First-principles data

Within r²SCAN, Cl$_2$I$_2$LaO$_{12}$Y$_3$ (space group P2$_1$2$_1$2, #18) is found to have a density of 5.18 g cm⁻³, an energy above the convex hull of competing phases of 46 meV per atom and a cohesive energy per atom of 4.92 eV atom⁻¹.
Within r²SCAN, Na$_2$PbSr (space group Pnma, #62) is found to have a density of 4.17 g cm⁻³, an energy above the convex hull of competing phases of -16 meV per atom, a cohesive energy per atom of 2.10 eV atom⁻¹ and a N(E$_F$) of 0.01 per eV per atom.
Within r²SCAN, AsPd$_6$Sb$_2$ (space group P-62m, #189) is found to have a magnetization M of 0.00 μB per atom.
H$_4$K$_2$Pd (space group I4/mmm, #139) was studied in r²SCAN, where its magnetization M equals 0.00 μB per atom.
B2 AlPd (space group Pm-3m, #221) was studied in r2SCAN+rVV10, where its density equals 7.86 g cm⁻³, its energy above the convex hull of competing phases equals 34 meV per atom, its cohesive energy per atom equals 4.98 eV atom⁻¹ and its N(E$_F$) equals 0.29 per eV per atom. As measured, it has a density of 7.812 g/cm³ (cubic, phase stable above 1128 K, X-ray).
Within r²SCAN, AgHfTe$_3$Tl (space group C2/m, #12) (spin-restricted) is found to have an E$_{form}$ of -0.54 eV atom⁻¹.
La$_3$Pb (space group Pm-3m, #221) was studied in r²SCAN, where its site magnetic moment (max.) equals 0.24 μB, its μ$_{0M}$ equals 0.10 T, its absolute DOS spin polarization at E$_F$ equals 15 % and its ferromagnetic stabilization energy relative to the lowest competing magnetic order equals 3 meV per magnetic atom.
Ge$_2$Lu (space group Cmcm, #63) was studied in r2SCAN+rVV10, from the optical spectrum, where its free-carrier plasma frequency ω$_p$ equals 5.82 eV.
RbKSnO2 (space group P21/m) was studied in r²SCAN, where its calculated E$_g$ (direct) equals 1.72 eV.
Within r²SCAN, IrPPt (space group F-43m, #216) is found to have a density of 15.68 g cm⁻³, an energy above the convex hull of competing phases of 131 meV per atom, a cohesive energy per atom of 5.75 eV atom⁻¹ and a N(E$_F$) of 0.64 per eV per atom.
INO$_6$Zn (space group P3, #143) was studied in r2SCAN+rVV10, where its E$_{form}$ equals -0.63 eV atom⁻¹.
Within r²SCAN, CsRb2AuO2 (space group Pnnm) is found to have a calculated E$_{gap}$ of 1.97 eV.
Ca$_2$O$_8$Ti$_3$ (space group C2/m, #12) was studied in HSE06, where its calculated E$_{gap}$ equals 4.42 eV.
CuPtTi (space group I4mm, #107) was studied in r²SCAN, where its RMS Fermi velocity v$_F$,rms equals 4.04 10⁵ m/s and its intermediate-to-minimum plasma frequency ratio equals 1.2.
Br$_6$MgMn (space group R-3, #148) was studied in r2SCAN+rVV10, where its site magnetic moment (max.) equals 3.20 μB, its μ$_{0M}$ equals 0.17 T and its ferromagnetic stabilization energy relative to the lowest competing magnetic order equals 3 meV per magnetic atom.
Within self-consistent phonons (a learned potential corrected by PBEsol, on DFT's structure as the potential relaxed it when warm), KNa2Ag2Cl5 (space group I4/mmm) (temperature: 300) is found to have a lowest static phonon frequency in the superlattice at 300 K (SCPH, PBEsol-corrected potential) of -68 1/cm, a static frequency ω of the lowest-lying unit-cell-doubling phonon at T = 300 K by SCPH on a PBEsol-corrected potential of -68 1/cm, a static frequency of the lowest zone-center optical phonon at 300 K (SCPH, PBEsol-corrected potential) of 21 1/cm, a 300 K anharmonicity metric σ computed by SCPH with a machine-learned force field corrected to PBEsol of 0.66 and an atomic volume at 300 K from SCPH with a PBEsol-corrected machine-learning potential of 23.51 Å^3/atom.
Within r2SCAN+rVV10, orthorhombic F$_2$Pb is found to have a density of 8.72 g cm⁻³, an energy above the convex hull of competing phases of -187 meV per atom and a cohesive energy per atom of 4.22 eV atom⁻¹. Experimentally, it has a density of 8.24 g/cm³ (α, orthorhombic) and a cohesive energy of 244.2 kcal/mol (PbCl2 type).
Ga$_2$P$_4$Zn (space group C2/c, #15) was studied in HSE06, where its calculated E$_{gap}$ equals 1.24 eV.
Within r2SCAN+rVV10, CsN$_7$P$_4$ (space group Pnma, #62) is found to have a cell volume per atom of 12.2 Å^3/atom.
orthorhombic H$_2$KO$_4$P was studied in HSE06, where its calculated E$_{gap}$ equals 7.42 eV. As measured, H2KO4P (I-42d) has a band gap of 7.0 eV (298 K).
Within r²SCAN, BBeRe$_2$ (space group P3m1, #156) is found to have a density of 14.72 g cm⁻³, a cohesive energy per atom of 6.28 eV atom⁻¹ and a N(E$_F$) of 0.52 per eV per atom.
Within r2SCAN+rVV10, averaged at 300 K, Zr2CoIrBi2 (space group P-4m2) is found to have an average hole effective mass of 0.75 m_0.
Within r²SCAN, AgBr (space group Cmmm, #65) is found to have a high-frequency relative permittivity of 5.36, a min. optical phonon freq. of -19 1/cm and a highest Γ-point phonon frequency including LO–TO splitting of 139 1/cm. Experimentally, AgBr (Fm-3m) has an electronic permittivity of 4.6 (from n squared).
Ga$_2$Pt$_2$SiZn (space group P-4m2, #115) (wavelength: 532, thickness: 10) was studied in PBEsol, where its plasma energy (minimum over polarisation directions) equals 6.36 eV, its power reflection coefficient at 532 nm equals 59 %, its localized surface plasmon resonance quality factor −ε$_1$/ε$_2$ at 532 nm equals 0.89, its CIE L* equals 84, its a* (+ red, − green) equals 3 and its color coordinate b* equals 25.
As$_5$Cd$_6$Cs$_2$ (space group I4/mmm, #139) was studied in r²SCAN, where its lowest E$_f$ (antisite pair) equals 0.01 eV.
AgCuLu$_2$Se$_4$ (space group Pmn2$_1$, #31) was studied in HSE06, where its calculated E$_{gap}$ equals 2.48 eV.
Within r²SCAN, GaGeSe (space group P-3m1, #164) is found to have a hole effective mass in the heaviest direction of 0.79 m_0, a splitting between the top two valence bands at the VBM of 0.01 eV, a minimum energy separation to the next conduction band for states near the CBM of 1.15 eV, a closest approach in energy of the top valence band to the next lower band around the VBM of 0.00 eV and a mean in-plane m$_e$* (r²SCAN) of 0.13 m_0.
Hg$_2$Li$_2$Sr (space group I4/mmm, #139) was studied in PBEsol, where its cell volume per atom equals 22.7 Å^3/atom.
Ga$_5$PdSr$_3$ (space group P-62m, #189) (wavelength: 633, thickness: 10) was studied in PBEsol, where its plasma energy (minimum over polarisation directions) equals 4.31 eV, its power reflection coefficient at 633 nm equals 57 %, its localized surface plasmon resonance quality factor −ε$_1$/ε$_2$ at 633 nm equals 0.87, its CIE L* equals 72, its a* (+ red, − green) equals 12 and its color coordinate b* equals 3.
Within r²SCAN, CuScSn (space group P6$_3$mc, #186) is found to have an intrinsic resistivity at 300 K of 21.2 uOhm cm.
AsNa$_3$Te$_3$ (space group R3m, #160) was studied in r²SCAN, where its magnetization M equals 0.00 μB per atom.
SrZnInP2 (space group R-3m) was studied in HSE06, where its calculated E$_{gap}$ equals 1.38 eV.